Simulation summary

bare Ru(0001), reaction [C2H5O]* + HfI4 → I* + [C2H5O]HfI3 at a full inhibitor layer of ethanol (bound by EtOH → C2H5O* + ½ H2; 5.7 per nm²), less one molecule per cell,, 1.57 nm² cell by rev-vdW-DF2//r2SCAN+rVV10 (remark: not checked against measurements; the separated products may be too high) => overall energy change of reaction from isolated reactants to isolated products -1.69 eV
surface step CHCC* + O* → CCC* + OH* on the (111) face of molybdenum by RPBE//rev-vdW-DF2 (remark: not checked against measurements) => reaction energy relative to isolated adsorbed species, without coadsorbate interactions 1.01 eV
amorphous SiO$_2$ with 4.1 OH per 100 Å² of surface, reaction OctSH → C8H17S* + H* (by S-H scission, opening one of the surface's Si-O bonds; OctSH = 1-octanethiol), surface cell area 2.90 nm² by ωB97M-V//r2SCAN+rVV10 (remark: not checked against measurements; one patch of a glass that a learned potential made; the slab has a lower form) => E(adsorbed products) − E(separated reactants), with the surface annealed -0.37 eV